Relaxed structures from a DFT study of a neutral N atom on As's site in clean GaAs(110)

They can include metastable forms and reference structures, such as a clean host or a free molecule. Learned potentials proposed many of the starting structures, and made any amorphous part.

A slab (As53Ga54H12N), relaxed in r2SCAN+rVV10 with the first 24 atoms held:
120
Lattice="11.9806 0 0 0 11.2954 0 0 0 30" pbc="T T F"
H 0 0.529 6.033
H 3.994 0.529 6.033
H 7.987 0.529 6.033
H 1.997 3.73 6
H 5.99 3.73 6
H 9.984 3.73 6
H 0 6.176 6.033
H 3.994 6.176 6.033
H 7.987 6.176 6.033
H 1.997 9.378 6
H 5.99 9.378 6
H 9.984 9.378 6
As 0 1.412 7.282
As 3.994 1.412 7.282
As 7.987 1.412 7.282
Ga 1.997 2.824 7.282
Ga 5.99 2.824 7.282
Ga 9.984 2.824 7.282
As 0 7.06 7.282
As 3.994 7.06 7.282
As 7.987 7.06 7.282
Ga 1.997 8.472 7.282
Ga 5.99 8.472 7.282
Ga 9.984 8.472 7.282
Ga 0 5.567 9.233
Ga 3.994 5.566 9.231
Ga 7.988 5.566 9.232
Ga 0 11.214 9.232
Ga 3.994 11.212 9.228
Ga 7.988 11.214 9.232
As 1.996 4.156 9.3
As 5.991 4.155 9.3
As 9.984 4.154 9.301
As 1.996 9.802 9.301
As 5.991 9.802 9.3
As 9.984 9.802 9.301
As 0 1.325 11.244
As 3.993 1.326 11.236
As 7.987 1.325 11.244
As -0.001 6.973 11.246
As 3.994 6.974 11.243
As 7.988 6.972 11.246
Ga 1.996 2.737 11.278
Ga 5.991 2.736 11.278
Ga 9.983 2.737 11.282
Ga 1.996 8.385 11.281
Ga 5.992 8.385 11.281
Ga 9.983 8.385 11.282
Ga 3.994 5.562 13.246
Ga 3.994 11.21 13.236
As 1.996 4.151 13.265
As 5.991 4.151 13.265
As 9.984 4.151 13.27
Ga 7.988 5.563 13.252
Ga 11.979 5.563 13.252
As 1.995 9.8 13.267
As 5.992 9.8 13.267
As 9.984 9.8 13.27
Ga 7.989 11.214 13.251
Ga 11.979 11.213 13.251
As 3.994 1.326 15.233
As 3.994 6.974 15.247
As 7.991 1.325 15.257
As 11.976 1.325 15.257
Ga 1.995 2.735 15.254
Ga 5.992 2.736 15.254
Ga 9.983 2.745 15.267
As 7.99 6.97 15.258
As 11.978 6.97 15.258
Ga 1.993 8.381 15.255
Ga 5.994 8.381 15.255
Ga 9.984 8.385 15.259
As 1.995 4.16 17.238
As 5.992 4.16 17.239
As 1.992 9.801 17.241
As 5.995 9.801 17.241
Ga 3.994 11.206 17.225
As 9.984 4.162 17.262
Ga 0.002 5.576 17.275
Ga 3.993 5.569 17.252
Ga 7.985 5.576 17.276
As 9.984 9.79 17.258
Ga 7.991 11.213 17.264
Ga 11.976 11.213 17.264
As 3.993 1.302 19.216
Ga 2.011 2.743 19.218
Ga 5.976 2.743 19.218
Ga 9.984 2.731 19.24
Ga 2.005 8.402 19.238
Ga 5.981 8.401 19.238
Ga 9.984 8.367 19.247
As 0.007 1.317 19.271
As 7.98 1.317 19.271
As 0.014 6.954 19.306
As 3.993 6.978 19.254
As 7.972 6.954 19.306
As 2.033 4.15 21.245
As 5.954 4.15 21.245
As 9.984 9.819 21.239
Ga 3.994 0.01 21.334
As 9.984 4.141 21.262
Ga 3.994 5.607 21.297
As 2.021 9.836 21.256
As 5.966 9.836 21.256
Ga 0.01 11.225 21.317
Ga 7.978 11.225 21.318
Ga 0.014 5.551 21.364
Ga 7.974 5.55 21.365
N 3.993 1.401 22.67
Ga 2.272 2.191 22.679
Ga 5.714 2.192 22.679
Ga 1.999 7.983 22.809
Ga 5.987 7.984 22.808
Ga 9.984 7.979 22.806
Ga 9.983 2.301 22.851
As 0.134 1.132 23.457
As 7.854 1.132 23.457
As 0.003 6.803 23.494
As 3.993 6.79 23.472
As 7.984 6.803 23.494

A slab (As53Ga54H12N), relaxed in r2SCAN+rVV10 with the first 24 atoms held:
120
Lattice="11.9806 0 0 0 11.2954 0 0 0 30" pbc="T T F"
H 0 0.529 6.033
H 3.994 0.529 6.033
H 7.987 0.529 6.033
H 1.997 3.73 6
H 5.99 3.73 6
H 9.984 3.73 6
H 0 6.176 6.033
H 3.994 6.176 6.033
H 7.987 6.176 6.033
H 1.997 9.378 6
H 5.99 9.378 6
H 9.984 9.378 6
As 0 1.412 7.282
As 3.994 1.412 7.282
As 7.987 1.412 7.282
Ga 1.997 2.824 7.282
Ga 5.99 2.824 7.282
Ga 9.984 2.824 7.282
As 0 7.06 7.282
As 3.994 7.06 7.282
As 7.987 7.06 7.282
Ga 1.997 8.472 7.282
Ga 5.99 8.472 7.282
Ga 9.984 8.472 7.282
Ga 0 5.566 9.231
Ga 3.994 5.564 9.228
Ga 7.987 5.564 9.228
Ga 0 11.212 9.232
Ga 3.994 11.214 9.232
Ga 7.987 11.214 9.232
As 1.996 4.155 9.298
As 5.99 4.152 9.305
As 9.984 4.155 9.298
As 1.998 9.801 9.302
As 5.99 9.802 9.3
As 9.983 9.801 9.302
As 0 1.323 11.244
As 3.992 1.327 11.243
As 7.988 1.327 11.243
As 0 6.975 11.242
As 3.993 6.969 11.238
As 7.987 6.969 11.238
Ga 1.993 2.738 11.278
Ga 5.99 2.737 11.292
Ga 9.987 2.738 11.278
Ga 1.998 8.384 11.285
Ga 5.99 8.381 11.277
Ga 9.982 8.384 11.285
Ga 3.991 5.556 13.238
Ga 7.989 5.556 13.238
Ga 0 11.21 13.25
Ga 3.994 11.211 13.245
Ga 7.987 11.211 13.245
As 1.989 4.15 13.264
As 5.99 4.147 13.287
As 9.991 4.15 13.264
Ga 0 5.575 13.251
As 1.997 9.8 13.272
As 5.99 9.801 13.259
As 9.983 9.8 13.272
As 3.989 1.326 15.248
As 7.991 1.326 15.248
Ga 1.985 2.729 15.25
Ga 9.995 2.729 15.25
As 3.992 6.977 15.228
As 7.989 6.977 15.228
Ga 5.99 8.386 15.247
As 0 1.294 15.271
Ga 5.99 2.724 15.282
As 0 6.99 15.257
Ga 2.006 8.397 15.272
Ga 9.974 8.397 15.272
As 1.994 4.145 17.231
As 9.987 4.145 17.231
Ga 0 5.565 17.249
Ga 3.99 5.571 17.221
Ga 7.991 5.571 17.221
As 5.99 9.81 17.232
As 5.99 4.172 17.264
As 2.038 9.795 17.285
As 9.942 9.795 17.285
Ga 0 11.163 17.282
Ga 4.021 11.253 17.276
Ga 7.959 11.253 17.276
Ga 1.985 2.697 19.2
Ga 9.995 2.697 19.2
As 0 6.986 19.245
Ga 5.99 8.388 19.206
As 0 1.259 19.28
As 4.043 1.371 19.288
As 7.937 1.371 19.288
As 4.045 6.901 19.258
As 7.935 6.901 19.258
Ga 2.039 8.359 19.275
Ga 9.941 8.358 19.275
Ga 5.99 2.944 19.377
N 5.99 4.158 21.034
As 2.059 4.176 21.142
As 9.922 4.176 21.142
Ga 4.305 5.333 21.185
Ga 7.676 5.332 21.185
Ga 0 5.572 21.249
As 5.99 9.811 21.236
As 2.038 9.795 21.292
As 9.943 9.795 21.292
Ga 4.019 11.278 21.338
Ga 7.962 11.278 21.338
Ga 0 11.181 21.361
Ga 5.99 2.727 22.385
Ga 1.98 2.373 22.719
Ga 10 2.372 22.719
Ga 2.041 7.824 22.715
Ga 9.939 7.824 22.715
Ga 5.99 7.904 22.721
As 4.123 1.443 23.329
As 7.858 1.443 23.329
As 4.07 6.592 23.321
As 7.911 6.592 23.321
As 0 6.722 23.425
As 0 1.19 23.46

A slab (As53Ga54H12N), relaxed in r2SCAN+rVV10 with the first 24 atoms held:
120
Lattice="11.9806 0 0 0 11.2954 0 0 0 30" pbc="T T F"
H 0 0.529 6.033
H 3.994 0.529 6.033
H 7.987 0.529 6.033
H 1.997 3.73 6
H 5.99 3.73 6
H 9.984 3.73 6
H 0 6.176 6.033
H 3.994 6.176 6.033
H 7.987 6.176 6.033
H 1.997 9.378 6
H 5.99 9.378 6
H 9.984 9.378 6
As 0 1.412 7.282
As 3.994 1.412 7.282
As 7.987 1.412 7.282
Ga 1.997 2.824 7.282
Ga 5.99 2.824 7.282
Ga 9.984 2.824 7.282
As 0 7.06 7.282
As 3.994 7.06 7.282
As 7.987 7.06 7.282
Ga 1.997 8.472 7.282
Ga 5.99 8.472 7.282
Ga 9.984 8.472 7.282
Ga 0.002 5.564 9.231
Ga 3.994 5.561 9.227
Ga 7.985 5.564 9.231
Ga 3.994 11.218 9.245
Ga 7.989 11.216 9.231
Ga 11.978 11.216 9.232
As 1.997 4.15 9.3
As 5.99 4.15 9.3
As 9.984 4.156 9.298
As 1.996 9.807 9.299
As 5.991 9.807 9.299
As 9.984 9.802 9.299
As 7.993 1.324 11.246
As 11.974 1.324 11.246
As 0.003 6.974 11.24
As 3.994 6.974 11.233
As 7.984 6.974 11.24
As 3.993 1.319 11.277
Ga 1.996 2.73 11.279
Ga 5.991 2.73 11.279
Ga 9.984 2.748 11.284
Ga 1.999 8.385 11.273
Ga 5.988 8.385 11.273
Ga 9.984 8.38 11.275
Ga 3.994 5.569 13.236
Ga 7.995 11.199 13.245
Ga 11.973 11.199 13.245
As 1.998 4.156 13.253
As 5.989 4.156 13.253
As 9.984 4.173 13.268
Ga 0.012 5.578 13.252
Ga 7.975 5.579 13.252
As 1.995 9.798 13.26
As 5.992 9.798 13.259
As 9.984 9.77 13.275
Ga 3.994 11.201 13.299
As 0.004 1.317 15.238
As 7.983 1.317 15.238
Ga 2.005 2.731 15.228
Ga 5.981 2.731 15.227
Ga 9.984 2.718 15.228
As 3.994 6.977 15.242
As 3.993 1.322 15.322
As 0.04 6.966 15.278
As 7.946 6.966 15.278
Ga 9.984 8.34 15.266
Ga 2.028 8.426 15.271
Ga 5.959 8.426 15.271
As 9.984 4.134 17.209
Ga 3.993 5.547 17.226
As 9.984 9.794 17.22
Ga 0.001 11.203 17.247
Ga 7.986 11.203 17.248
As 2.049 4.072 17.253
As 5.938 4.072 17.253
Ga 0.03 5.501 17.257
Ga 7.957 5.501 17.257
As 2.051 9.879 17.259
As 5.935 9.879 17.259
Ga 3.993 0.136 17.514
As 0.072 1.322 19.232
N 3.994 1.338 19.167
As 7.915 1.322 19.232
Ga 2.298 2.521 19.169
Ga 5.689 2.521 19.169
Ga 9.984 2.735 19.196
As 0.003 6.944 19.215
As 7.984 6.944 19.215
As 3.993 6.955 19.226
Ga 1.988 8.375 19.166
Ga 5.998 8.374 19.165
Ga 9.984 8.366 19.189
Ga 3.994 0.167 20.858
As 2.054 4.097 21.112
As 5.933 4.097 21.112
As 2.049 9.902 21.078
As 5.939 9.902 21.077
As 9.984 4.157 21.198
Ga 0.041 5.535 21.23
Ga 7.946 5.535 21.231
As 9.984 9.812 21.182
Ga 3.993 5.583 21.291
Ga 0.003 11.229 21.264
Ga 7.984 11.229 21.264
Ga 1.989 2.322 22.726
Ga 5.997 2.322 22.726
Ga 9.983 7.937 22.696
Ga 2.048 8.071 22.666
Ga 5.937 8.071 22.665
Ga 9.984 2.316 22.763
As 3.993 1.063 23.174
As 0.066 6.831 23.337
As 7.92 6.832 23.337
As 0.005 1.136 23.43
As 7.981 1.136 23.43
As 3.993 6.854 23.405

A slab (As53Ga54H12N), relaxed in r2SCAN+rVV10 with the first 24 atoms held:
120
Lattice="11.9806 0 0 0 11.2954 0 0 0 30" pbc="T T F"
H 0 0.529 6.033
H 3.994 0.529 6.033
H 7.987 0.529 6.033
H 1.997 3.73 6
H 5.99 3.73 6
H 9.984 3.73 6
H 0 6.176 6.033
H 3.994 6.176 6.033
H 7.987 6.176 6.033
H 1.997 9.378 6
H 5.99 9.378 6
H 9.984 9.378 6
As 0 1.412 7.282
As 3.994 1.412 7.282
As 7.987 1.412 7.282
Ga 1.997 2.824 7.282
Ga 5.99 2.824 7.282
Ga 9.984 2.824 7.282
As 0 7.06 7.282
As 3.994 7.06 7.282
As 7.987 7.06 7.282
Ga 1.997 8.472 7.282
Ga 5.99 8.472 7.282
Ga 9.984 8.472 7.282
Ga 0 5.573 9.234
Ga 3.996 5.559 9.227
Ga 7.985 5.559 9.227
Ga 0 11.211 9.227
Ga 3.996 11.214 9.229
Ga 7.985 11.214 9.229
As 5.99 4.144 9.324
As 1.992 4.153 9.301
As 9.988 4.153 9.301
As 1.999 9.805 9.297
As 5.99 9.805 9.294
As 9.982 9.805 9.297
As 3.993 1.326 11.24
As 7.988 1.326 11.24
As 0 6.994 11.242
As 3.996 6.975 11.23
As 7.985 6.975 11.23
As 0 1.298 11.25
Ga 1.989 2.726 11.275
Ga 5.99 2.729 11.328
Ga 9.991 2.726 11.275
Ga 2.01 8.397 11.282
Ga 5.99 8.387 11.268
Ga 9.97 8.397 11.282
As 2 4.146 13.249
As 9.98 4.146 13.249
Ga 0 5.549 13.219
Ga 4.003 5.559 13.222
Ga 7.978 5.559 13.222
As 5.99 4.151 13.337
As 2.039 9.791 13.288
As 5.99 9.803 13.252
As 9.941 9.791 13.288
Ga 0 11.163 13.253
Ga 4.026 11.253 13.266
Ga 7.955 11.253 13.266
As 0 1.311 15.222
Ga 1.996 2.721 15.234
Ga 9.985 2.721 15.234
As 0 6.956 15.216
Ga 5.99 8.364 15.217
As 4.049 1.403 15.271
As 7.932 1.403 15.271
As 4.049 6.886 15.267
As 7.932 6.886 15.267
Ga 2.033 8.318 15.252
Ga 9.948 8.318 15.252
Ga 5.99 2.959 15.515
N 5.99 4.15 17.175
As 2.069 4.157 17.193
As 9.912 4.157 17.193
Ga 4.297 5.335 17.203
Ga 7.685 5.336 17.204
Ga 0 5.555 17.213
As 2.009 9.786 17.187
As 5.99 9.795 17.191
As 9.971 9.786 17.187
Ga 0 11.184 17.209
Ga 3.994 11.213 17.205
Ga 7.986 11.213 17.205
Ga 5.99 2.956 18.825
As 4.052 1.4 19.136
As 7.929 1.4 19.136
Ga 2.035 8.318 19.119
Ga 9.945 8.318 19.119
As 0 1.304 19.198
Ga 1.995 2.728 19.153
Ga 9.986 2.728 19.153
As 0 6.947 19.214
As 4.048 6.87 19.154
As 7.932 6.87 19.154
Ga 5.99 8.361 19.16
As 5.99 4.165 20.997
As 2.046 9.82 21.089
As 5.991 9.816 21.137
As 9.936 9.82 21.089
As 1.997 4.162 21.162
As 9.985 4.162 21.163
Ga 0.001 11.19 21.217
Ga 4.033 11.288 21.201
Ga 7.949 11.288 21.201
Ga 0 5.581 21.274
Ga 4.007 5.578 21.254
Ga 7.975 5.578 21.254
Ga 5.99 2.343 22.607
Ga 1.99 2.31 22.707
Ga 9.99 2.31 22.708
Ga 2.022 8.012 22.693
Ga 5.99 7.992 22.719
Ga 9.958 8.013 22.694
As 0 1.102 23.375
As 4.016 1.168 23.37
As 7.964 1.169 23.37
As 3.997 6.805 23.395
As 7.983 6.806 23.395
As 0 6.868 23.381

A slab (As53Ga54H12N), relaxed in r2SCAN+rVV10 with the first 24 atoms held:
120
Lattice="11.9806 0 0 0 11.2954 0 0 0 30" pbc="T T F"
H 0 0.529 6.033
H 3.994 0.529 6.033
H 7.987 0.529 6.033
H 1.997 3.73 6
H 5.99 3.73 6
H 9.984 3.73 6
H 0 6.176 6.033
H 3.994 6.176 6.033
H 7.987 6.176 6.033
H 1.997 9.378 6
H 5.99 9.378 6
H 9.984 9.378 6
As 0 1.412 7.282
As 3.994 1.412 7.282
As 7.987 1.412 7.282
Ga 1.997 2.824 7.282
Ga 5.99 2.824 7.282
Ga 9.984 2.824 7.282
As 0 7.06 7.282
As 3.994 7.06 7.282
As 7.987 7.06 7.282
Ga 1.997 8.472 7.282
Ga 5.99 8.472 7.282
Ga 9.984 8.472 7.282
Ga 0 5.547 9.211
Ga 4.008 5.558 9.213
Ga 7.973 5.558 9.213
Ga 0 11.18 9.225
As 5.99 4.145 9.346
As 2.003 4.152 9.29
As 9.978 4.152 9.29
As 2.033 9.793 9.315
As 5.99 9.803 9.295
As 9.948 9.793 9.315
Ga 4.024 11.248 9.25
Ga 7.956 11.248 9.25
As 0 1.311 11.212
As 0 6.962 11.207
As 4.047 1.399 11.261
As 7.934 1.399 11.261
Ga 1.995 2.719 11.26
Ga 9.985 2.719 11.26
As 4.049 6.887 11.261
As 7.931 6.887 11.261
Ga 2.033 8.323 11.274
Ga 9.947 8.323 11.275
Ga 5.99 8.364 11.251
Ga 5.99 2.95 11.522
N 5.99 4.141 13.19
As 2.069 4.154 13.214
As 9.912 4.154 13.214
Ga 4.296 5.33 13.193
Ga 7.685 5.33 13.193
Ga 0 5.551 13.196
As 2.011 9.785 13.212
As 5.99 9.795 13.219
As 9.97 9.785 13.212
Ga 0 11.18 13.196
Ga 3.995 11.212 13.197
Ga 7.986 11.212 13.196
Ga 5.99 2.954 14.86
As 4.049 1.405 15.126
As 7.932 1.405 15.126
As 4.05 6.882 15.131
As 7.931 6.882 15.131
Ga 2.034 8.316 15.147
Ga 9.947 8.316 15.147
As 0 1.312 15.18
Ga 1.995 2.722 15.174
Ga 9.985 2.722 15.174
As 0 6.955 15.188
Ga 5.99 8.361 15.191
As 5.99 4.152 17.039
As 2.039 9.794 17.108
As 9.941 9.794 17.108
Ga 4.025 11.254 17.134
Ga 7.955 11.254 17.134
As 2 4.148 17.158
As 9.98 4.148 17.158
Ga 0 5.552 17.19
Ga 4.004 5.56 17.18
Ga 7.977 5.56 17.18
As 5.99 9.804 17.152
Ga 0 11.166 17.151
Ga 5.99 2.722 19.038
Ga 1.989 2.723 19.127
Ga 9.992 2.723 19.127
Ga 2.011 8.404 19.117
Ga 5.99 8.392 19.14
Ga 9.969 8.404 19.117
As 0 1.281 19.166
As 3.993 1.31 19.168
As 7.987 1.31 19.168
As 0 6.991 19.168
As 3.995 6.968 19.176
As 7.985 6.968 19.176
As 5.991 4.166 21.046
As 1.989 4.171 21.12
As 9.992 4.17 21.12
As 2.003 9.818 21.132
As 5.991 9.813 21.146
As 9.979 9.817 21.132
Ga 0 5.605 21.224
Ga 3.995 5.582 21.22
Ga 7.986 5.581 21.22
Ga 0 11.231 21.24
Ga 3.999 11.24 21.235
Ga 7.983 11.24 21.235
Ga 1.992 2.347 22.698
Ga 9.989 2.347 22.699
Ga 5.99 2.356 22.654
Ga 2.002 7.979 22.699
Ga 5.99 7.971 22.707
Ga 9.978 7.979 22.7
As 0 1.16 23.385
As 4.001 1.18 23.372
As 7.979 1.181 23.371
As 0 6.805 23.382
As 3.994 6.783 23.378
As 7.986 6.784 23.378
